hexagonal Hf6PdSn2 [P-62m, No. 189] by r2SCAN => cell volume per atom 21.2 Å3/atom
tetragonal Sc3RuAl2 [P4/mmm, No. 123] by r2SCAN => first-neighbor distance r(Sc–Ru) 2.77 Å, first-neighbor distance r(Sc–Al) 2.92 Å
hexagonal K4Na2BiSb [P-6m2, No. 187] by r²SCAN+rVV10 => K 3p electron count per atom (filled states) 6.0, band center ε_3p − E_VBM of occupied K states -14.83 eV, Bi 6s electron count per atom (filled states) 1.8, band center ε_6s − E_VBM of occupied Bi states -9.19 eV, Bi 6p electron count per atom (filled states) 4.7, band center ε_6p − E_VBM of occupied Bi states -0.58 eV
CeIrGeH [P-6m2] by r2SCAN => lightness (L*) 77, a* value 7, CIELAB yellow-blue coordinate b* 4, chroma in the CIE L*a*b* colour space 8
orthorhombic La3NpO8 [Cmcm, No. 63] by r²SCAN shifted to the HSE06 gap => real part of the refractive index for E ∥ a at 589 nm 2.23, refractive index along the b axis at 589 nm 2.22, n (E ∥ c, λ = 589 nm) 2.23
defect chalcopyrite ZnGa2Te4 by r²SCAN+rVV10 => effective mass of electrons in the (001) plane 0.45 mₑ, electron effective mass along [001] 0.33 mₑ
Mg2PtAl3 [P63/mmc] by r2SCAN => N(EF) 0.27 per eV per atom
monoclinic C9H8O2S [P21, No. 4] by r²SCAN+rVV10 => energy separation between the two highest valence bands 0.15 eV
rhombohedral MnSbF2 [R-3m, No. 166] by r²SCAN+U+rVV10 => Mn 3d projected DOS at the Fermi level (states/eV per Mn atom) 0.002, Sb 5s projected DOS at the Fermi level (states/eV per Sb atom) 0.040, Sb 5p projected DOS at the Fermi level (states/eV per Sb atom) 0.81, F 2p projected DOS at the Fermi level (states/eV per F atom) 0.004
Ca3Ni6RuB2 [R-3m] by r2SCAN => Drude plasma frequency 2.83 eV, root-mean-square Fermi velocity 2.36 ×10⁵ m/s, resistivity–mean free path product (ρλ) 15.4 ×10⁻¹⁶ Ω m², minimum unscreened plasma frequency 2.56 eV, maximum Drude plasma frequency 3.30 eV, ρ × λ (best axis) 11.3 ×10⁻¹⁶ Ω m²
Y4Ta2Sn3C3 [C2/c] by r2SCAN => calculated band gap in the presence of spin-orbit coupling 0.00 eV
monoclinic Y2ScGa2 [C2/m, No. 12] by r2SCAN => Y 4d projected DOS at the Fermi level (states/eV per Y atom) 0.69, Sc 3d projected DOS at the Fermi level (states/eV per Sc atom) 0.80, Ga 4s projected DOS at the Fermi level (states/eV per Ga atom) 0.013, Ga 4p projected DOS at the Fermi level (states/eV per Ga atom) 0.30
Hf2Pd2Au [Cmcm] by r2SCAN => N(EF) 0.50 per eV per atom
Ca2Pt2Sn [C2/c] by r2SCAN => Pt–Pt nearest-neighbor distance 2.65 Å, first-neighbor distance r(Pt–Sn) 2.70 Å, first-neighbor distance r(Ca–Pt) 3.04 Å
rhombohedral CuPCl [R-3m, No. 166] by r²SCAN+rVV10 => first-neighbor distance r(Cu–P) 2.11 Å, first-neighbor distance r(Cu–Cl) 2.31 Å
Li4ScCrO6 [C2] by r²SCAN+U => cell volume per atom 8.9 Å3/atom
cubic La4AuAl12 [Im-3m, No. 229] by r2SCAN => real part of the dielectric function at 633 nm -4.5, ε″(633 nm) 30
tetragonal LaNi4P3 [P4/mmm, No. 123] by r2SCAN => hyperbolic bandwidth 0.00 eV, mean imaginary dielectric constant ε₂ due to interband transitions at wavelengths of 800 to 2500 nm 37
orthorhombic Y4AuCSb [Cmcm, No. 63] by r2SCAN => Y 4d electron count per atom (filled states) 2.0, Au 5d electron count per atom (filled states) 9.6, barycentre of the filled part of the Au 5d band referenced to the Fermi energy -4.68 eV, C 2p electron count per atom (filled states) 3.4, barycentre of the filled part of the C 2p band referenced to the Fermi energy -2.22 eV, Sb 5s electron count per atom (filled states) 1.5
orthorhombic La2Rh2Ir3B4 [Fmmm, No. 69] by r2SCAN => La 5d projected DOS at the Fermi level (states/eV per La atom) 0.45, La 4f projected DOS at the Fermi level (states/eV per La atom) 0.090, Rh 4d projected DOS at the Fermi level (states/eV per Rh atom) 0.24, Ir 5d projected DOS at the Fermi level (states/eV per Ir atom) 0.21, B 2p projected DOS at the Fermi level (states/eV per B atom) 0.13
triclinic C15H14BrNO3 [P-1, No. 2] by r²SCAN+rVV10 => mean C Bader volume 9.0 Å3, mean H Bader volume 6.2 Å3, mean O Bader volume 13.0 Å3, mean N Bader volume 22.9 Å3, mean Br Bader volume 34.1 Å3
orthorhombic LaEuCuS3 [Pnma, No. 62] by r2SCAN => cell volume per atom 21.8 Å3/atom
orthorhombic BaLaAgTeSe2 [Cmcm, No. 63] by r²SCAN+rVV10 => electron DOS mass mde 1.1 mₑ, NC (300 K) 2.9e+19 per cm³, energy of the next conduction band above the lowest one 0.18 eV, hole effective mass mh* 0.63 mₑ, density-of-states mass md* for holes 0.84 mₑ, hole effective density of states (Nv) at 300 K 1.9e+19 per cm³
C16H12N2O3 [P-1] by r²SCAN+rVV10 => E_form -0.16 eV/atom